{"compound": "tetragonal GaZn2BaGe", "space_group": "I4mm", "method": "DFT-r2SCAN", "remark": "metallic, and in good metals electrons carry most of the heat", "PBEsol Wiedemann-Franz electronic thermal conductivity κ_el at 300 K [W m⁻¹ K⁻¹]": 30, "B/G": 1.47, "longitudinal acoustic velocity [km s⁻¹]": 4.16, "sound velocity v_T (shear mode) [km s⁻¹]": 2.48, "v_m [km s⁻¹]": 2.75, "Debye temp. [K]": 294, "theoretical minimum κ_L [W m⁻¹ K⁻¹]": 0.65}
{"compound": "tetragonal Mg2ScSb", "space_group": "P4/mmm", "method": "DFT-r2SCAN", "remark": "metallic, and in good metals electrons carry most of the heat", "electronic thermal conductivity κ_e at 300 K estimated using the Wiedemann-Franz law [W m⁻¹ K⁻¹]": 40, "B/G": 1.65, "longitudinal acoustic velocity [km s⁻¹]": 5.00, "sound velocity v_T (shear mode) [km s⁻¹]": 2.90, "v_m [km s⁻¹]": 3.21, "Debye temp. [K]": 343, "theoretical minimum κ_L [W m⁻¹ K⁻¹]": 0.77}
{"compound": "rhombohedral AgPd3Sr2", "space_group": "R-3m", "method": "DFT-r2SCAN", "remark": "metallic, and in good metals electrons carry most of the heat", "electronic thermal conductivity κ_e at 300 K estimated using the Wiedemann-Franz law [W m⁻¹ K⁻¹]": 58, "B/G": 2.55, "longitudinal acoustic velocity [km s⁻¹]": 3.93, "sound velocity v_T (shear mode) [km s⁻¹]": 2.00, "v_m [km s⁻¹]": 2.24, "Debye temp. [K]": 241, "theoretical minimum κ_L [W m⁻¹ K⁻¹]": 0.58}
{"compound": "hexagonal Sn2Ti6As", "space_group": "P-62m", "method": "DFT-r2SCAN", "remark": "metallic, and in good metals electrons carry most of the heat", "electronic thermal conductivity κ_e at 300 K estimated using the Wiedemann-Franz law [W m⁻¹ K⁻¹]": 13, "B/G": 2.22, "longitudinal acoustic velocity [km s⁻¹]": 5.72, "sound velocity v_T (shear mode) [km s⁻¹]": 3.03, "v_m [km s⁻¹]": 3.39, "Debye temp. [K]": 386, "theoretical minimum κ_L [W m⁻¹ K⁻¹]": 0.96}
{"compound": "Ti7SiN8", "space_group": "Fm-3m", "method": "DFT-r2SCAN", "remark": "metallic, and in good metals electrons carry most of the heat", "electronic thermal conductivity κ_e at 300 K estimated using the Wiedemann-Franz law [W m⁻¹ K⁻¹]": 21, "B/G": 1.64, "longitudinal acoustic velocity [km s⁻¹]": 9.94, "sound velocity v_T (shear mode) [km s⁻¹]": 5.76, "v_m [km s⁻¹]": 6.40, "Debye temp. [K]": 906, "theoretical minimum κ_L [W m⁻¹ K⁻¹]": 2.7}
{"compound": "rhombohedral AlRhSr2", "space_group": "R3m", "method": "r2SCAN+rVV10", "remark": "metallic, and in good metals electrons carry most of the heat", "charge-carrier thermal conductivity LσT at 300 K calculated with r²SCAN [W m⁻¹ K⁻¹]": 36, "B/G": 3.16, "longitudinal acoustic velocity [km s⁻¹]": 3.27, "sound velocity v_T (shear mode) [km s⁻¹]": 1.54, "v_m [km s⁻¹]": 1.74, "Debye temp. [K]": 161, "theoretical minimum κ_L [W m⁻¹ K⁻¹]": 0.35}
{"compound": "hexagonal Ru3Co", "space_group": "P-6m2", "method": "DFT-r2SCAN", "remark": "metallic, and in good metals electrons carry most of the heat", "PBEsol Wiedemann-Franz electronic thermal conductivity κ_el at 300 K [W m⁻¹ K⁻¹]": 75, "B/G": 1.80, "longitudinal acoustic velocity [km s⁻¹]": 6.60, "sound velocity v_T (shear mode) [km s⁻¹]": 3.73, "v_m [km s⁻¹]": 4.14, "Debye temp. [K]": 526, "theoretical minimum κ_L [W m⁻¹ K⁻¹]": 1.4}
{"compound": "orthorhombic Al2NiTb", "space_group": "Cmcm", "method": "DFT-r2SCAN", "remark": "metallic, and in good metals electrons carry most of the heat", "electronic thermal conductivity κ_e at 300 K estimated using the Wiedemann-Franz law [W m⁻¹ K⁻¹]": 33, "B/G": 1.57, "longitudinal acoustic velocity [km s⁻¹]": 5.32, "sound velocity v_T (shear mode) [km s⁻¹]": 3.12, "v_m [km s⁻¹]": 3.46, "Debye temp. [K]": 395, "theoretical minimum κ_L [W m⁻¹ K⁻¹]": 0.94}
{"compound": "orthorhombic FeMnB2", "space_group": "Amm2", "method": "DFT-r2SCAN", "remark": "metallic, and in good metals electrons carry most of the heat", "PBEsol Wiedemann-Franz electronic thermal conductivity κ_el at 300 K [W m⁻¹ K⁻¹]": 33, "B/G": 1.28, "longitudinal acoustic velocity [km s⁻¹]": 8.59, "sound velocity v_T (shear mode) [km s⁻¹]": 5.32, "v_m [km s⁻¹]": 5.87, "Debye temp. [K]": 863, "theoretical minimum κ_L [W m⁻¹ K⁻¹]": 2.6}
{"compound": "orthorhombic GaPdLa", "space_group": "Pnma", "method": "DFT-r2SCAN", "remark": "metallic, and in good metals electrons carry most of the heat", "electronic thermal conductivity κ_e at 300 K estimated using the Wiedemann-Franz law [W m⁻¹ K⁻¹]": 9.2, "B/G": 3.69, "longitudinal acoustic velocity [km s⁻¹]": 3.77, "sound velocity v_T (shear mode) [km s⁻¹]": 1.68, "v_m [km s⁻¹]": 1.90, "Debye temp. [K]": 203, "theoretical minimum κ_L [W m⁻¹ K⁻¹]": 0.51}
{"compound": "orthorhombic Zn4La", "space_group": "Cmcm", "method": "DFT-r2SCAN", "remark": "metallic, and in good metals electrons carry most of the heat", "electronic thermal conductivity κ_e at 300 K estimated using the Wiedemann-Franz law [W m⁻¹ K⁻¹]": 16, "B/G": 2.21, "longitudinal acoustic velocity [km s⁻¹]": 4.18, "sound velocity v_T (shear mode) [km s⁻¹]": 2.22, "v_m [km s⁻¹]": 2.48, "Debye temp. [K]": 275, "theoretical minimum κ_L [W m⁻¹ K⁻¹]": 0.67}
{"compound": "BaCu3", "space_group": "R-3m", "method": "DFT-r2SCAN", "remark": "metallic, and in good metals electrons carry most of the heat", "electronic thermal conductivity κ_e at 300 K estimated using the Wiedemann-Franz law [W m⁻¹ K⁻¹]": 35, "B/G": 2.60, "longitudinal acoustic velocity [km s⁻¹]": 3.66, "sound velocity v_T (shear mode) [km s⁻¹]": 1.85, "v_m [km s⁻¹]": 2.07, "Debye temp. [K]": 222, "theoretical minimum κ_L [W m⁻¹ K⁻¹]": 0.53}
{"compound": "stage-1 KC8", "method": "DFT-r2SCAN", "remark": "metallic, and in good metals electrons carry most of the heat", "electronic thermal conductivity κ_e at 300 K estimated using the Wiedemann-Franz law [W m⁻¹ K⁻¹]": 70, "B/G": 1.41, "longitudinal acoustic velocity [km s⁻¹]": 10.4, "sound velocity v_T (shear mode) [km s⁻¹]": 6.28, "v_m [km s⁻¹]": 6.95, "Debye temp. [K]": 890, "theoretical minimum κ_L [W m⁻¹ K⁻¹]": 2.4, "measured": "Debye temperature 234.8 K (calorimetric, from low-temperature T^3 term, low-temperature specific heat)"}
{"compound": "orthorhombic Sc4AsTe3", "space_group": "Cmmm", "method": "DFT-r2SCAN", "remark": "metallic, and in good metals electrons carry most of the heat", "electronic thermal conductivity κ_e at 300 K estimated using the Wiedemann-Franz law [W m⁻¹ K⁻¹]": 16, "B/G": 1.71, "longitudinal acoustic velocity [km s⁻¹]": 4.81, "sound velocity v_T (shear mode) [km s⁻¹]": 2.76, "v_m [km s⁻¹]": 3.06, "Debye temp. [K]": 315, "theoretical minimum κ_L [W m⁻¹ K⁻¹]": 0.68}
{"compound": "tetragonal Hf4GeSi", "space_group": "I422", "method": "DFT-r2SCAN", "remark": "metallic, and in good metals electrons carry most of the heat", "electronic thermal conductivity κ_e at 300 K estimated using the Wiedemann-Franz law [W m⁻¹ K⁻¹]": 31, "B/G": 1.37, "longitudinal acoustic velocity [km s⁻¹]": 4.88, "sound velocity v_T (shear mode) [km s⁻¹]": 2.97, "v_m [km s⁻¹]": 3.28, "Debye temp. [K]": 367, "theoretical minimum κ_L [W m⁻¹ K⁻¹]": 0.85}
{"compound": "Ca2Pd6B", "space_group": "Fm-3m", "method": "DFT-r2SCAN", "remark": "metallic, and in good metals electrons carry most of the heat", "electronic thermal conductivity κ_e at 300 K estimated using the Wiedemann-Franz law [W m⁻¹ K⁻¹]": 93, "B/G": 2.59, "longitudinal acoustic velocity [km s⁻¹]": 4.73, "sound velocity v_T (shear mode) [km s⁻¹]": 2.39, "v_m [km s⁻¹]": 2.68, "Debye temp. [K]": 317, "theoretical minimum κ_L [W m⁻¹ K⁻¹]": 0.84}
{"compound": "tetragonal AlTiIr2", "space_group": "I4/mmm", "method": "DFT-r2SCAN", "remark": "metallic, and in good metals electrons carry most of the heat", "electronic thermal conductivity κ_e at 300 K estimated using the Wiedemann-Franz law [W m⁻¹ K⁻¹]": 24, "B/G": 1.90, "longitudinal acoustic velocity [km s⁻¹]": 5.65, "sound velocity v_T (shear mode) [km s⁻¹]": 3.14, "v_m [km s⁻¹]": 3.50, "Debye temp. [K]": 430, "theoretical minimum κ_L [W m⁻¹ K⁻¹]": 1.1}
{"compound": "Sc2Cu2Zn", "space_group": "Immm", "method": "DFT-r2SCAN", "remark": "metallic, and in good metals electrons carry most of the heat", "electronic thermal conductivity κ_e at 300 K estimated using the Wiedemann-Franz law [W m⁻¹ K⁻¹]": 21, "B/G": 3.14, "longitudinal acoustic velocity [km s⁻¹]": 4.96, "sound velocity v_T (shear mode) [km s⁻¹]": 2.35, "v_m [km s⁻¹]": 2.64, "Debye temp. [K]": 308, "theoretical minimum κ_L [W m⁻¹ K⁻¹]": 0.82}
{"compound": "cubic InAuLi2", "space_group": "F-43m", "method": "DFT-r2SCAN", "remark": "metallic, and in good metals electrons carry most of the heat", "electronic thermal conductivity κ_e at 300 K estimated using the Wiedemann-Franz law [W m⁻¹ K⁻¹]": 80, "B/G": 2.75, "longitudinal acoustic velocity [km s⁻¹]": 3.40, "sound velocity v_T (shear mode) [km s⁻¹]": 1.68, "v_m [km s⁻¹]": 1.89, "Debye temp. [K]": 218, "theoretical minimum κ_L [W m⁻¹ K⁻¹]": 0.57}
{"compound": "LaMg7Zn5", "space_group": "Imm2", "method": "DFT-r2SCAN", "remark": "metallic, and in good metals electrons carry most of the heat", "electronic thermal conductivity κ_e at 300 K estimated using the Wiedemann-Franz law [W m⁻¹ K⁻¹]": 52, "B/G": 1.36, "longitudinal acoustic velocity [km s⁻¹]": 5.13, "sound velocity v_T (shear mode) [km s⁻¹]": 3.12, "v_m [km s⁻¹]": 3.45, "Debye temp. [K]": 381, "theoretical minimum κ_L [W m⁻¹ K⁻¹]": 0.87}
{"compound": "hexagonal Ni12Ca2P7", "space_group": "P-6", "method": "DFT-r2SCAN", "remark": "metallic, and in good metals electrons carry most of the heat", "electronic thermal conductivity κ_e at 300 K estimated using the Wiedemann-Franz law [W m⁻¹ K⁻¹]": 7.7, "B/G": 2.51, "longitudinal acoustic velocity [km s⁻¹]": 6.30, "sound velocity v_T (shear mode) [km s⁻¹]": 3.21, "v_m [km s⁻¹]": 3.60, "Debye temp. [K]": 465, "theoretical minimum κ_L [W m⁻¹ K⁻¹]": 1.3}
{"compound": "orthorhombic In3Pd2Ba", "space_group": "Cmcm", "method": "DFT-r2SCAN", "remark": "metallic, and in good metals electrons carry most of the heat", "electronic thermal conductivity κ_e at 300 K estimated using the Wiedemann-Franz law [W m⁻¹ K⁻¹]": 17, "B/G": 2.74, "longitudinal acoustic velocity [km s⁻¹]": 3.52, "sound velocity v_T (shear mode) [km s⁻¹]": 1.74, "v_m [km s⁻¹]": 1.96, "Debye temp. [K]": 201, "theoretical minimum κ_L [W m⁻¹ K⁻¹]": 0.47}
{"compound": "trigonal AuPtSc2Ge2", "space_group": "P3m1", "method": "DFT-r2SCAN", "remark": "metallic, and in good metals electrons carry most of the heat", "electronic thermal conductivity κ_e at 300 K estimated using the Wiedemann-Franz law [W m⁻¹ K⁻¹]": 29, "B/G": 2.46, "longitudinal acoustic velocity [km s⁻¹]": 4.48, "sound velocity v_T (shear mode) [km s⁻¹]": 2.30, "v_m [km s⁻¹]": 2.58, "Debye temp. [K]": 292, "theoretical minimum κ_L [W m⁻¹ K⁻¹]": 0.73}
{"compound": "tetragonal PdRu", "space_group": "P4/nmm", "method": "DFT-r2SCAN", "remark": "metallic, and in good metals electrons carry most of the heat", "electronic thermal conductivity κ_e at 300 K estimated using the Wiedemann-Franz law [W m⁻¹ K⁻¹]": 76, "B/G": 2.03, "longitudinal acoustic velocity [km s⁻¹]": 5.69, "sound velocity v_T (shear mode) [km s⁻¹]": 3.10, "v_m [km s⁻¹]": 3.46, "Debye temp. [K]": 425, "theoretical minimum κ_L [W m⁻¹ K⁻¹]": 1.1}
{"compound": "NaCl-type HfC", "method": "DFT-r2SCAN", "remark": "metallic, and in good metals electrons carry most of the heat", "electronic thermal conductivity κ_e at 300 K estimated using the Wiedemann-Franz law [W m⁻¹ K⁻¹]": 56, "B/G": 1.26, "longitudinal acoustic velocity [km s⁻¹]": 6.32, "sound velocity v_T (shear mode) [km s⁻¹]": 3.93, "v_m [km s⁻¹]": 4.33, "Debye temp. [K]": 555, "theoretical minimum κ_L [W m⁻¹ K⁻¹]": 1.5, "measured": "Debye temperature 552 K (NaCl type, from elastic constants)"}
{"compound": "hexagonal Laves phase Al2Zr", "method": "DFT-r2SCAN", "remark": "metallic, and in good metals electrons carry most of the heat", "electronic thermal conductivity κ_e at 300 K estimated using the Wiedemann-Franz law [W m⁻¹ K⁻¹]": 21, "B/G": 1.23, "longitudinal acoustic velocity [km s⁻¹]": 7.46, "sound velocity v_T (shear mode) [km s⁻¹]": 4.66, "v_m [km s⁻¹]": 5.13, "Debye temp. [K]": 588, "theoretical minimum κ_L [W m⁻¹ K⁻¹]": 1.4}
{"compound": "HfPt5Al", "space_group": "P4/mmm", "method": "DFT-r2SCAN", "remark": "metallic, and in good metals electrons carry most of the heat", "electronic thermal conductivity κ_e at 300 K estimated using the Wiedemann-Franz law [W m⁻¹ K⁻¹]": 82, "B/G": 2.25, "longitudinal acoustic velocity [km s⁻¹]": 4.45, "sound velocity v_T (shear mode) [km s⁻¹]": 2.35, "v_m [km s⁻¹]": 2.62, "Debye temp. [K]": 309, "theoretical minimum κ_L [W m⁻¹ K⁻¹]": 0.80}
{"compound": "YAgAu", "space_group": "Cmcm", "method": "DFT-r2SCAN", "remark": "metallic, and in good metals electrons carry most of the heat", "electronic thermal conductivity κ_e at 300 K estimated using the Wiedemann-Franz law [W m⁻¹ K⁻¹]": 34, "B/G": 2.77, "longitudinal acoustic velocity [km s⁻¹]": 3.65, "sound velocity v_T (shear mode) [km s⁻¹]": 1.80, "v_m [km s⁻¹]": 2.02, "Debye temp. [K]": 218, "theoretical minimum κ_L [W m⁻¹ K⁻¹]": 0.53}
{"compound": "tetragonal Al5Co4Nb", "space_group": "P4/mmm", "method": "DFT-r2SCAN", "remark": "metallic, and in good metals electrons carry most of the heat", "electronic thermal conductivity κ_e at 300 K estimated using the Wiedemann-Franz law [W m⁻¹ K⁻¹]": 69, "B/G": 1.50, "longitudinal acoustic velocity [km s⁻¹]": 7.25, "sound velocity v_T (shear mode) [km s⁻¹]": 4.30, "v_m [km s⁻¹]": 4.77, "Debye temp. [K]": 613, "theoretical minimum κ_L [W m⁻¹ K⁻¹]": 1.6}
{"compound": "tetragonal MoZr2Mg", "space_group": "P4/mmm", "method": "DFT-r2SCAN", "remark": "metallic, and in good metals electrons carry most of the heat", "electronic thermal conductivity κ_e at 300 K estimated using the Wiedemann-Franz law [W m⁻¹ K⁻¹]": 18, "B/G": 3.13, "longitudinal acoustic velocity [km s⁻¹]": 4.50, "sound velocity v_T (shear mode) [km s⁻¹]": 2.13, "v_m [km s⁻¹]": 2.39, "Debye temp. [K]": 260, "theoretical minimum κ_L [W m⁻¹ K⁻¹]": 0.65}
{"compound": "Ta4AlC3", "space_group": "P63/mmc", "method": "DFT-r2SCAN", "remark": "metallic, and in good metals electrons carry most of the heat", "electronic thermal conductivity κ_e at 300 K estimated using the Wiedemann-Franz law [W m⁻¹ K⁻¹]": 15, "B/G": 1.59, "longitudinal acoustic velocity [km s⁻¹]": 6.00, "sound velocity v_T (shear mode) [km s⁻¹]": 3.51, "v_m [km s⁻¹]": 3.89, "Debye temp. [K]": 496, "theoretical minimum κ_L [W m⁻¹ K⁻¹]": 1.3, "measured": "transverse speed of sound 3150 m/s (β)"}
{"compound": "trigonal Ti4Mg2CN", "space_group": "P-3m1", "method": "DFT-r2SCAN", "remark": "metallic, and in good metals electrons carry most of the heat", "electronic thermal conductivity κ_e at 300 K estimated using the Wiedemann-Franz law [W m⁻¹ K⁻¹]": 28, "B/G": 1.58, "longitudinal acoustic velocity [km s⁻¹]": 7.41, "sound velocity v_T (shear mode) [km s⁻¹]": 4.34, "v_m [km s⁻¹]": 4.81, "Debye temp. [K]": 581, "theoretical minimum κ_L [W m⁻¹ K⁻¹]": 1.5}